## (2×1)-reconstructed Si(100) surface with each dimer atom capped by a single H, cell's unreacted Si-H bonds (4, held in place) around the step Si-H* + SiCl4 → Si-SiCl3* + HCl, 1.2 nm² per periodic cell
PBEsol Born charges results
remark: not checked against measurements; the product may have lower forms; rough, from few k-points
total IR int. of their str. modes (after step, out-of-plane E-field): 31 km/mol